First-principles data

With r2SCAN + dilute-defect thermodynamics, we obtain for Lu on Al's site in Al3Lu (space group Pm-3m) (remark: not checked against measurements) an effective E_f of the defect in stoichiometric material at low T of 2.30 eV.

With harmonic transition-state theory on r2SCAN+rVV10//rev-vdW-DF2, we obtain for the elementary step *Al(CH₃)₃F + *MoF₅ → *Al(CH₃)₂F + *Mo(CH₃)F₅ on the Mo(321) surface (remark: the same calculation in rev-vdW-DF2 missed its lab check on barriers; a bond is so stretched that an adsorbate may be little more than its pieces; the barrier may be far too high, as the path may not begin at the reactant's lowest pose; only an estimate, as no saddle converged) a base-10 logarithm of the per-site forward rate constant in s⁻¹ at 200 °C and unit coverages of 1.3, a base-10 logarithm of the per-site forward rate constant in s⁻¹ at 300 °C and unit coverages of 3.3 and a base-10 logarithm of the per-site forward rate constant in s⁻¹ at 400 °C and unit coverages of 4.7.